1. trigonal HfTa4Nb (No. 164): r²SCAN lightness (L*) 71, a* coordinate in CIELAB color space 22, b* (CIELAB color) 4, chroma (C*ab) 22
2. orthorhombic CuNiTe3 (No. 36): r²SCAN absolute local spin moment on Ni including SOC 0.57 μ_B